Computed values

monoclinic Pd3AuZn (C2/c) by PET-OMat-S (machine-learned potential) -> bulk modulus K 145 GPa
trigonal Tl2CrF6 (P-3m1) by DFT-PBEsol -> bulk modulus K 29 GPa
rhombohedral Pb3CdS4 (R-3m) by DFT-PBEsol -> bulk modulus K 65 GPa
orthorhombic MnFeSn (Pnma) by DFT-r2SCAN (remark: doubtful) -> bulk modulus K 97 GPa
tetragonal ScRhInAl4 (P4/mmm) by PET-OMat-S (machine-learned potential) -> bulk modulus K 95 GPa
monoclinic HfPt2S2Se4 (Cm) by PET-OMat-S+D3(BJ) (machine-learned potential) -> bulk modulus K 38 GPa
MgAgAlSe3 (Cm) by DFT-r2SCAN -> bulk modulus K 55 GPa
Sc4Si5Ge3 (Cm) by DFT-PBEsol -> bulk modulus K 96 GPa
monoclinic CaSbO3 (C2/m), keeping the SrSbO3 lattice by DFT-r2SCAN -> bulk modulus K 111 GPa
hexagonal Ti2TaCu6 (P6/mmm) by PET-MAD-S 1.6 (machine-learned potential) -> bulk modulus K 138 GPa
orthorhombic Sr2Bi2Se7 (Imma) by SevenNet-0 (machine-learned potential) -> bulk modulus K 36 GPa
cubic NbIr3 (Pm-3m) by DFT-PBEsol -> bulk modulus K 349 GPa
tetragonal Cd5CrNi2O8 (P4/mmm) by SevenNet-0 (machine-learned potential) -> bulk modulus K 145 GPa
rhombohedral Na2PdCl6 (sodium hexachloropalladate) (R-3) by PET-MAD-S 1.6+D3(BJ) (machine-learned potential) -> bulk modulus K 20 GPa
rhombohedral LaCo12B6 (R-3m) by SevenNet-0 (machine-learned potential) -> bulk modulus K 199 GPa
monoclinic ScHf2VC4 (P2/m) by PET-OMAD-S (machine-learned potential) -> bulk modulus K 231 GPa
tetragonal WPt6Sn (P4/mmm) by DFT-PBEsol -> bulk modulus K 252 GPa
monoclinic Ca3MgZn2N2Sb2 (Pm) by PET-OMat-S (machine-learned potential) -> bulk modulus K 44 GPa
tetragonal AlGaSnBi2 (P42/mmc) by PET-OMat-S (machine-learned potential) -> bulk modulus K 47 GPa
monoclinic RuIrNi3Al5 (Cm) by SevenNet-0 (machine-learned potential) -> bulk modulus K 113 GPa
orthorhombic ordered Sr0.75Ca0.25O (Cmmm) by MACE-MPA-0 (machine-learned potential) -> bulk modulus K 88 GPa
spinel cadmium aluminate (Fd-3m), under 4 GPa pressure by DFT-r2SCAN -> bulk modulus K 214 GPa
rhombohedral KAsSeTe (R3m) by PET-MAD-S 1.6 (machine-learned potential) -> bulk modulus K 35 GPa
orthorhombic LiZn2ScO4 (Ama2) by rigid-ion Morse (force field) (remark: doubtful: it relaxed to a cell whose proportions differ from the given one's by over 8%) -> bulk modulus K 109 GPa
tetragonal In5PBi2Sb2 (I-4m2) by MACE-MPA-0 (machine-learned potential) -> bulk modulus K 41 GPa
monoclinic PbSi4O9 (C2) by DFT-PBEsol -> bulk modulus K 142 GPa
C7H6N4Se3 (P-1) by rVV10 -> bulk modulus K 12 GPa
TaCo2 (C2/m) by DFT-PBEsol -> bulk modulus K 256 GPa
rhombohedral CsCoS2 (R3m), keeping the CsIrS2 lattice by DFT-r2SCAN -> bulk modulus K 46 GPa
trigonal AlB2NSb2 (P3m1) by DFT-r2SCAN -> bulk modulus K 113 GPa
tetragonal Ni3Bi (I4/mmm) by DFT-r2SCAN -> bulk modulus K 157 GPa
hexagonal Hf4Ni3 (P6/mmm), keeping the Ta4Ni3 lattice by DFT-PBEsol -> bulk modulus K 232 GPa